DFT results

formula	symmetry	functional	result
AlMnCrW	F$\bar{4}$3m, #216	DFT (r2SCAN)	local magnetic moment on W -0.55 μB; local magnetic moment on Cr 1.49 μB; local magnetic moment on Mn 1.20 μB
Al$_2$IrNb	P4/mmm, #123	DFT (r2SCAN)	mean Nb Bader volume 18.7 Å3; mean Ir Bader volume 25.1 Å3; mean Al Bader volume 8.2 Å3